| Compound | Case | Method | Remark | Areal density of contacts from the film's N to the electrode's Mo [per nm²] | Shortest length of contacts from the film's N to the electrode's Mo [Å] | Mean length of contacts from the film's N to the electrode's Mo [Å] | Areal density of contacts from the film's Al to the electrode's Mo [per nm²] | Shortest length of contacts from the film's Al to the electrode's Mo [Å] | Mean length of contacts from the film's Al to the electrode's Mo [Å] |
|---|---|---|---|---|---|---|---|---|---|
| shorted MIM capacitor with a wurtzite Al0.67Sc0.33N(0001) dielectric and Mo(110) electrodes | 8 cation planes thick, ordered alloy with zigzag chains of the rarer cation, bcc Mo strained to fit the film, abrupt single-domain model, with 1/3 H added for each outermost cation at its top interface, polarized toward the top interface, at the interface that the polarization points away from | r2SCAN+rVV10 | not checked against measurements | 19.3 | 2.06 | 2.33 | 13.3 | 2.66 | 2.92 |